First-principles data

TaMo$_3$ (No. 129), spin-orbit: if heavy; the bands' velocities (r2SCAN, with PBEsol's spin-orbit correction); plasma frequency (r2SCAN, with any SOC correction) 6.27 eV
Ni$_2$MnO$_3$ (No. 164); r2SCAN meta-GGA; compression modulus 199 GPa
Rb$_2$ZnSnTe$_4$ (No. 15); HSE06 hybrid DFT; computed VBM–CBM gap 1.36 eV
In$_2$Ga$_2$AsP$_3$ (No. 5); HSE06 hybrid DFT; computed minimum vertical gap between the valence and conduction bands 1.63 eV; computed band gap with SOC 1.58 eV; theoretical density 4.74 g/cm3; E$_{compound}$ − E$_{competing}$ phases 25 meV per atom
LiInTe$_2$ (No. 33); r2SCAN meta-GGA; high-frequency relative permittivity 6.33
Cu2ZnS6 (Pnnm), spin-orbit: if heavy; r2SCAN meta-GGA; r2SCAN logarithmically averaged phonon energy ħω_log, with the spin-orbit coupling correction if any 17.7 meV; electron–phonon coupling constant times mean square phonon energy (r2SCAN, including any spin–orbit correction) 167 meV²
WNiB (Pnma); DFT (PBEsol); atomic volume 10.2 A^3/atom
ZnCN$_2$ (No. 166); r2SCAN+D4; E$_f$ -0.13 eV/atom